## amorphous Ga<sub>2</sub>O<sub>3</sub> (a-Ga<sub>2</sub>O<sub>3</sub>), O atom (bonded to 3 Ga at 1.85 to 1.89 Å) (the lower in coupling of 2 such), no defects, quench #8
HSE06 on r²SCAN geometries results
remark: such values missed their lab check; a learned potential made the glass
¹⁷O quadrupolar coupling constant C_Q: 6.39 MHz

## Si(111) whose top-layer Si atoms each carry one F, etch step F2(g) → F (on a further Si) + F (on its neighbour Si and a further Si), with the surface's Si-Si parted (the first reaction of F2 near the Si-Si back bond of (*Si)3SiF), 1.15 nm^2 surface supercell
RPBE//r²SCAN+rVV10 results
remark: r2SCAN+rVV10 missed its lab check on barriers; a structure isn't fully relaxed; another bond may react more easily
transition-state energy relative to the separated reactants: 0.55 eV

## amorphous ternary oxide containing gallium and zinc in a mole ratio of 1 to 2, O atom (bonded to 1 Ga and 3 Zn; 2.93 Å from the defect) at an O vacancy holding one H (charge +1; as H on metal; the missing O was bonded to 1 Ga and 3 Zn; nearest metals Zn at 1.8 Å, Zn at 1.9 Å, Zn at 2.8 Å, Ga at 3.0 Å and Zn at 3.2 Å)
r²SCAN results
remark: not checked against measurements; a learned potential made the glass; includes a lasting rearrangement of the glass; without the cell's charged background, about 0.2 eV higher per unit of positive charge; with the core hole its sign may differ
initial-state O 1s core-level binding energy shift relative to the O average in the defect-free film: 0.33 eV
O 1s binding energy shift without final-state effects, relative to the same atom in the absence of the defect: 0.19 eV

## non-crystalline MgSiO<sub>3</sub>, reaction Si-O + H2 → Si-H + H-O of one molecule with one Si-O bond, for one 1.56 Å Si–O bond chosen for a low-energy transition state, attacked Si bonded to 4 O, leaving O bonded to 1 Si and 1 Mg with a bond angle of 144°
transition-state theory on r²SCAN+rVV10 results
remark: not checked against measurements; a learned potential made the glass; the search is unsure in glasses with a metal; includes the molecule's move from another atom, where it may react more easily; the attacked bond doesn't fully break; no tunnelling or back reaction
log10 of the reaction rate constant k in s⁻¹ at 400 °C, starting from the molecular precursor state beside the bond: -0.8
log10 of the reaction rate constant k in s⁻¹ at 900 °C, starting from the molecular precursor state beside the bond: 4.6

## a 6-atom Pd cluster on monolayer 1T-SnS2, unreacted with the surface
r²SCAN+rVV10 results
remark: this method missed its lab check; a larger cell may hold a lower, longer shape; rests on an intact structure that is metastable against reacting with the surface; the flat form isn't level
ΔE(upright or heaped − flat-lying): 0.90 eV

## amorphous In-Zn oxide (In:Zn = 2:1), In atom (bonded to 5 O at 2.11 to 2.30 Å), defect-free, quenched sample 3
r²SCAN results
remark: such values missed their lab check, which had only other elements; a learned potential made the glass
¹¹⁵In quadrupolar coupling constant C_Q: -67 MHz
electric field gradient asymmetry parameter: 0.80

## MoSSe bilayer on the AbA BcB-to-AbA CaC sliding path, upper layer Se-Mo-S and lower layer S-Mo-Se (bottom to top), at 8 GPa vertical pressure, sites listed from the bottom up, capitals for anions
rev-vdW-DF2 results
remark: not checked against measurements; sensitive to the choice of valence shells
barrier height along the sliding path: 62.67 meV per unit cell
barrier height per unit area along the sliding path: 6.946 meV/Å^2
maximum shear stress along the interlayer sliding path: 1865 MPa

## HfO<sub>2</sub> in the polar orthorhombic (Pca2₁) phase with anion-site N (3.12%) and compensating vacancies on 1.56% of the O sites, (001) film at 0% biaxial strain, Hf32O61N2 cell, lowest unconstrained path found for polarization reversal in 32 formula units
r²SCAN+rVV10 results
V‡ per cation site: 33.24 Å^3
theoretical electronic band gap (at the transition state): 3.86 eV

## BAs (F-43m), under a constant hydrostatic pressure of 4 GPa, in tension along [111], other stresses relaxed, stress and strain counted from the hydrostatic state
r²SCAN results
transverse strain along [1-10] at 1% tensile strain: -0.1 %
transverse strain along [1-10] at 2.5% tensile strain: -0.3 %
transverse strain along [1-10] at 5% tensile strain: -0.4 %
transverse strain along [1-10] at 7.5% tensile strain: -0.6 %
transverse strain along [1-10] at 10% tensile strain: -0.7 %
transverse strain along [1-10] at 12.5% tensile strain: -0.8 %

## amorphous ternary oxide containing indium and zinc in a mole ratio of 1 to 3, O atom (bonded to 2 In and 2 Zn; 3.90 Å from the defect) at an O vacancy (charge 0; the missing O was bonded to 3 In and 1 Zn; nearest metals In at 1.8 Å, In at 2.0 Å, Zn at 2.5 Å, In at 2.7 Å and In at 3.5 Å)
r²SCAN results
remark: not checked against measurements; a learned potential made the glass; it may ionize in a larger cell; with the core hole its sign may differ
initial-state O 1s core-level binding energy shift relative to the O average in the defect-free film: 0.02 eV
O 1s binding energy shift without final-state effects, relative to the same atom in the absence of the defect: -0.16 eV

## CoSi2 (Fm-3m), fluorite-type structure, in shear on (111) along [11-2], other stresses relaxed
RPBE results
remark: past the first instability in r2SCAN
true shear stress at a shear strain of 21%: 14.3 GPa
true shear stress at a shear strain of 24.5%: 15.8 GPa
true shear stress at a shear strain of 28%: 16.8 GPa
true shear stress at a shear strain of 31.5%: 17.6 GPa
true shear stress at a shear strain of 35%: 17.1 GPa

## CuCl* decomposition into Cu* + Cl* on aluminum-terminated θ-CuAl<sub>2</sub>(001) with 6.2 C<sub>2</sub>H<sub>5</sub> per nm² already adsorbed, cell cross-section 1.46 nm^2
harmonic transition-state theory on r²SCAN+rVV10//rev-vdW-DF2 results
remark: the same calculation in rev-vdW-DF2 missed its lab check on clean surfaces' barriers; the surface itself rearranges; the layer has a lower arrangement that the search missed
log10 of the forward rate coefficient in s⁻¹ at 200 °C: 7.0
log10 of the forward rate coefficient in s⁻¹ at 300 °C: 8.0
log10 of the forward rate coefficient in s⁻¹ at 400 °C: 8.7